alpha-O (C2/m) | MN15-L | largest local spin magnetic moment μ_spin: 0.840 μB
CoSnCl₂F₄ (P-1) | HSEsol | largest local spin magnetic moment μ_spin: 2.699 μB | energy of mixing ΔE_mix (reference states: CoSnF₆ and CoSnCl₆, both in space group R-3): 44.08 meV atom⁻¹